Calculations on an orthorhombic Cu5Ni(010) slab (No. 38) (film thickness 6.3 Å) with r2SCAN yield a calculated band gap Eg of 0.00 eV.
Calculations on the (0001) surface of Mg3Hf3Zr (P63/m) (7.4 Å film) with PBEsol yield a work function of 4.04 eV.
With r2SCAN, we obtain for the point defect Na_Nb in monoclinic wolframite scandium niobate (1 of 4 replaced) an energy of substitution of 12.91 eV.
Calculations on tetragonal ZnPd9Ta2 (No. 123) with HISS yield a DOS within ~0.4 eV of EF of 0.283 states/eV per atom.
With PET-OMat-S (machine-learned potential), we obtain for monoclinic Ga2Ni8Sb (No. 12) an atomic volume of 12.1 Å³/atom.
With r2SCAN, we obtain for Au substituting for Pt in PtPdSn4 (P4/mmm) (1 in 4) an energy of substitution of 1.22 eV.
With r2SCAN, we obtain for the (110) surface of TaPd2Cu (P4/mmm) (4.0 Å film) a mean NN distance of 2.590 Å, a film thickness measured between the outermost atomic centers of 1.987 Å and a shortest interatomic distance d_min of 2.566 Å.
With optB88-vdW, we obtain for the point defect Ga_Pt in monoclinic platinum ditelluride (No. 12) (1 of 12 replaced) (remark: doubtful: it includes the strain energy of another functional's geometry) an energy of substitution of 0.04 eV.
With HSE06, we obtain for monoclinic Sn3In5Pt4Rh2 (No. 6) a DOS within ~0.4 eV of EF of 0.353 states/eV per atom and a mixing energy relative to RhPt2Sn4 and RhPt2In4 in the R-3m structure of -0.052 meV/atom.
Calculations on an orthorhombic PtIr5(100) slab (No. 65) (film thickness 7.7 Å) with HSEsol (remark: doubtful) yield a DOS within ~0.2 eV of EF of 1.101 states/eV per atom.
With BEEF-vdW, we obtain for a neutral Cu interstitial in SnSi11 (P31m) (36-atom cell, Sn-rich) (remark: doubtful: it includes the strain energy of another functional's geometry) a defect formation energy of 1.52 eV.
Calculations on trigonal SnPb2STe2 (No. 156) with r2SCAN+rVV10+SOC yield an atomic volume of 30.5 Å³/atom.
With r2SCAN, we obtain for NaTi5Se8 (C2/m) a length of lattice vector a of 18.98 Å, a lattice parameter b of 3.597 Å and a unit-cell edge length c of 9.027 Å.
With B3LYP, we obtain for the point defect Se_S (site 3 of 4) in triclinic AgRb2AsS4 (No. 2) (1 of 16 replaced) a calculated largest energy gap near the Fermi level of 2.938 eV and a calculated ε(lowest unoccupied) − ε(highest occupied) of 2.938 eV.
Calculations on the neutral point defect V_Mn in monoclinic MnCuNaSe2 (No. 8) (periodic cell with 30 atoms) with PBEsol+DMFT yield a maximum long-time d-shell magnetic moment in the paramagnetic phase of 4.656 μ_B and a largest instantaneous d-electron local moment of 4.694 μ_B.
With HISS, we obtain for the point defect Au_Ag in tetragonal AgCa2 (No. 139) (1 of 9 replaced) a DOS within ~0.4 eV of EF of 0.664 states/eV per atom.
Calculations on Bi substituting for Sn in SnTi3O7 (P21/m) (1 in 4) with LDA (remark: doubtful: it includes the strain energy of another functional's geometry) yield an energy of substitution of 0.96 eV.
Calculations on a tetragonal SnRu5Hf4(101) slab (No. 123) (film thickness 9.5 Å) with LDA yield a calculated band gap Eg of 0.00 eV.
With r2SCAN, we obtain for a D023 Ag3Mg(100) slab (No. 139) (film thickness 6.1 Å) a work function of 4.10 eV.
Calculations on the (010) surface of Mg6InGa5 (C2/m) (6.4 Å film) with r2SCAN+D3(BJ) yield a DOS within ~0.2 eV of EF of 0.451 states/eV per atom.
With HSE06, we obtain for Y2Pd3CuGa4 (P-4m2) a DOS within ~0.4 eV of EF of 0.456 states/eV per atom.
Calculations on monoclinic Sn2Cu2InYS6 (No. 5) with optB88-vdW yield a ΔEf of -0.88 eV atom⁻¹.
With r2SCAN, we obtain for the neutral point defect V_Bi in tetragonal BiPd5Se (No. 123) (28-atom supercell, referenced to the pure elements) a defect formation energy of 1.99 eV.
With r2SCAN, we obtain for a tetragonal AgSr4(101) slab (No. 87) (film thickness 11.2 Å) a surface formation energy of 0.49 J m-2.
With r2SCAN, we obtain for the point defect Li_Au in monoclinic Au2MgSrGe2 (No. 12) (1 of 8 replaced) a length of lattice vector a of 7.619 Å, a lattice parameter b of 4.398 Å, a unit-cell edge length c of 7.647 Å, a mean distance between the dopant and its 7 nearest neighbours of 2.774 Å and a relative variation of the volume per atom of 0.816 %.
With vdW-DF, we obtain for orthorhombic Ga3In2P3S3 (No. 25) a ΔEf of -0.55 eV atom⁻¹.
With HISS, we obtain for the point defect Ga_In in tetragonal InAu5Mn (No. 123) (1 of 4 replaced) a DOS within ~0.4 eV of EF of 0.265 states/eV per atom, a spin polarization P close to the Fermi level of -8.64 %, a total magnetization of the cell of 19.37 μ_B and a max. atomic spin moment ms of 4.695 μ_B.
With r2SCAN, we obtain for rhodium metal a DOS within ~0.4 eV of EF of 1.363 states/eV per atom.
With BEEF-vdW, we obtain for the point defect Te_Ca in orthorhombic dicalcium cuprate (No. 71) (1 of 10 replaced) (remark: doubtful: it includes the strain energy of another functional's geometry) an energy of substitution of 5.49 eV.
Calculations on a neutral N interstitial in KH2N (P21212) (32-atom cell, from the pure elements) with LDA (remark: doubtful: it includes the strain energy of another functional's geometry) yield a defect formation energy of 1.10 eV.
With TPSS, we obtain for the neutral point defect Sn_S (3-fold site) in a sheet of tin sesquisulfide (periodic cell with 30 atoms) (remark: doubtful) an E_vac − E_CBM of 5.03 eV.
Calculations on the neutral point defect V_W in tetragonal WTa2ZrC4 (No. 119) (periodic cell with 32 atoms) with rSCAN yield a DOS within ~0.4 eV of EF of 0.289 states/eV per atom.